{"compound": "ordered ZrGa0.5Al2.5", "space_group": "Pbam", "method": "r²SCAN", "nearest neighbours (Al–Al) [Å]": 2.87, "nearest neighbours (Zr–Ga) [Å]": 2.87}
{"compound": "W2Mn5SiB2", "space_group": "P4/mbm", "method": "r²SCAN", "nearest neighbours (Mn–B) [Å]": 2.08, "nearest neighbours (W–B) [Å]": 2.39, "nearest neighbours (Mn–Si) [Å]": 2.40}
{"compound": "K3Y2ScSe6", "space_group": "C2/m", "method": "r2SCAN+rVV10", "nearest neighbours (Sc–Se) [Å]": 2.76, "nearest neighbours (Y–Se) [Å]": 2.87, "nearest neighbours (K–Se) [Å]": 3.23}
{"compound": "strontium rhodium silicide (SrRhSi2)", "space_group": "P2_1/m", "method": "r²SCAN", "nearest neighbours (Rh–Si) [Å]": 2.38, "nearest neighbours (Si–Si) [Å]": 2.49, "nearest neighbours (Sr–Si) [Å]": 3.10}
{"compound": "strontium nickel rhodium antimonide (Sr2NiRh3Sb4)", "space_group": "P-4m2", "method": "r²SCAN", "nearest neighbours (Ni–Sb) [Å]": 2.62, "nearest neighbours (Rh–Sb) [Å]": 2.62, "nearest neighbours (Sr–Ni) [Å]": 3.43}
{"compound": "cesium holmium cadmium telluride (CsHoCdTe3)", "space_group": "Cmcm", "method": "r2SCAN+rVV10", "nearest neighbours (Cd–Te) [Å]": 2.78, "nearest neighbours (Ho–Te) [Å]": 3.10, "nearest neighbours (Cs–Te) [Å]": 3.82}
{"compound": "Sc4GaN3", "space_group": "P63/mmc", "method": "r²SCAN", "nearest neighbours (Sc–N) [Å]": 2.18, "nearest neighbours (Sc–Ga) [Å]": 2.95}
{"compound": "CaW2O6", "space_group": "C2/m", "method": "r2SCAN+U", "nearest neighbours (W–O) [Å]": 1.89, "nearest neighbours (Ca–O) [Å]": 2.37}
{"compound": "cesium rubidium titanium bromide (Cs2RbTiBr6)", "space_group": "Pmmn", "method": "r2SCAN+U+rVV10", "nearest neighbours (Ti–Br) [Å]": 2.57, "nearest neighbours (Rb–Br) [Å]": 3.21, "nearest neighbours (Cs–Br) [Å]": 3.70}
{"compound": "magnesium cobalt germanide (MgCoGe2)", "space_group": "Cmcm", "method": "r²SCAN", "nearest neighbours (Co–Ge) [Å]": 2.43, "nearest neighbours (Mg–Co) [Å]": 2.58}
{"compound": "Li4(OH)3I", "space_group": "P2_1/m", "method": "r²SCAN", "nearest neighbours (O–H) [Å]": 0.96, "nearest neighbours (Li–O) [Å]": 1.91, "nearest neighbours (Li–I) [Å]": 2.81}
{"compound": "Na2Pd3Sn2 intermetallic", "space_group": "R-3m", "method": "r²SCAN", "nearest neighbours (Pd–Sn) [Å]": 2.65, "nearest neighbours (Pd–Pd) [Å]": 2.94, "nearest neighbours (Na–Na) [Å]": 3.04}
{"compound": "anti-Ruddlesden-Popper Sr4Sb2O", "method": "r2SCAN+rVV10", "nearest neighbours (Sr–O) [Å]": 2.48, "nearest neighbours (Sr–Sb) [Å]": 3.34}
{"compound": "Sc2InGa2", "space_group": "P4/mbm", "method": "r²SCAN", "nearest neighbours (Ga–Ga) [Å]": 2.47, "nearest neighbours (In–Ga) [Å]": 2.74, "nearest neighbours (Sc–Ga) [Å]": 2.86}
{"compound": "copper nickel fluoride (Cu2NiF6)", "space_group": "C2/c", "method": "r2SCAN+U", "nearest neighbours (Cu–F) [Å]": 1.83, "nearest neighbours (Ni–F) [Å]": 1.96}
{"compound": "calcium scandium iridium germanide (Ca2ScIr4Ge3)", "space_group": "P-4m2", "method": "r²SCAN", "nearest neighbours (Ir–Ge) [Å]": 2.47, "nearest neighbours (Sc–Ir) [Å]": 2.61, "nearest neighbours (Ca–Ge) [Å]": 3.15}
{"compound": "SrYAl4", "space_group": "F-43m", "method": "r²SCAN", "nearest neighbours (Al–Al) [Å]": 2.83, "nearest neighbours (Y–Al) [Å]": 3.33, "nearest neighbours (Sr–Al) [Å]": 3.34}
{"compound": "Ca3Pd2Ag4 intermetallic", "space_group": "C2/m", "method": "r²SCAN", "nearest neighbours (Ag–Ag) [Å]": 2.67, "nearest neighbours (Pd–Ag) [Å]": 2.75, "nearest neighbours (Ca–Pd) [Å]": 2.94, "nearest neighbours (Ca–Ag) [Å]": 3.03}
{"compound": "NbMo2Te4Se2", "space_group": "R3m", "method": "r2SCAN+rVV10", "nearest neighbours (Nb–Se) [Å]": 2.62, "nearest neighbours (Mo–Te) [Å]": 2.71}
{"compound": "rubidium gadolinium selenide (RbGdSe2)", "space_group": "P6_3/mmc", "method": "r2SCAN+rVV10", "nearest neighbours (Gd–Se) [Å]": 2.91, "nearest neighbours (Rb–Se) [Å]": 3.41}
{"compound": "Ag2NCl3", "space_group": "C2/m", "method": "r2SCAN+rVV10", "nearest neighbours (N–N) [Å]": 1.09, "nearest neighbours (Ag–Cl) [Å]": 2.47}
{"compound": "barium yttrium nickel oxide (Ba5Y8Ni4O21)", "space_group": "I4/m", "method": "r2SCAN+U", "nearest neighbours (Ni–O) [Å]": 2.00, "nearest neighbours (Y–O) [Å]": 2.27, "nearest neighbours (Ba–O) [Å]": 2.69}
{"compound": "cesium rhodium lead hydride (CsRhPbH6)", "space_group": "P3m1", "method": "r²SCAN", "nearest neighbours (Rh–H) [Å]": 1.63, "nearest neighbours (Pb–H) [Å]": 2.33, "nearest neighbours (Cs–H) [Å]": 3.02}
{"compound": "La5AgSn3 intermetallic", "space_group": "P6_3/mcm", "method": "r²SCAN", "nearest neighbours (La–Ag) [Å]": 3.20, "nearest neighbours (La–Sn) [Å]": 3.30, "nearest neighbours (La–La) [Å]": 3.46}
{"compound": "TaMoB", "space_group": "Cmcm", "method": "r²SCAN", "nearest neighbours (B–B) [Å]": 1.89, "nearest neighbours (Ta–B) [Å]": 2.39, "nearest neighbours (Mo–B) [Å]": 2.48}
{"compound": "calcium platinum gallium germanide (Ca2Pt2Ga3Ge)", "space_group": "Cm", "method": "r²SCAN", "nearest neighbours (Pt–Ga) [Å]": 2.59, "nearest neighbours (Pt–Ge) [Å]": 2.60, "nearest neighbours (Ca–Pt) [Å]": 2.92}
{"compound": "Y2Ga3Al", "space_group": "Cm", "method": "r²SCAN", "nearest neighbours (Ga–Al) [Å]": 2.55, "nearest neighbours (Ga–Ga) [Å]": 2.57, "nearest neighbours (Y–Ga) [Å]": 3.08}
{"compound": "MgSeO4", "space_group": "Cmce", "method": "r²SCAN", "nearest neighbours (Se–O) [Å]": 1.62, "nearest neighbours (Mg–O) [Å]": 2.06}
{"compound": "Sr2CuIn3 intermetallic", "space_group": "Cm", "method": "r²SCAN", "nearest neighbours (Cu–In) [Å]": 2.75, "nearest neighbours (Sr–In) [Å]": 3.34}
{"compound": "LuRh3B2", "space_group": "P6/mmm", "method": "r²SCAN", "nearest neighbours (Rh–B) [Å]": 2.19, "nearest neighbours (Lu–B) [Å]": 3.09}
{"compound": "C8H18MnN16O6", "space_group": "P-1", "method": "r2SCAN+rVV10", "nearest neighbours (O–H) [Å]": 0.98, "nearest neighbours (C–H) [Å]": 1.08, "nearest neighbours (N–H) [Å]": 1.08, "nearest neighbours (N–N) [Å]": 1.29, "nearest neighbours (C–N) [Å]": 1.33, "nearest neighbours (Mn–O) [Å]": 2.18}
{"compound": "scandium palladium telluride (ScPd14Te)", "space_group": "P4/mmm", "method": "r²SCAN", "nearest neighbours (Pd–Pd) [Å]": 2.78, "nearest neighbours (Sc–Pd) [Å]": 2.79, "nearest neighbours (Pd–Te) [Å]": 2.80}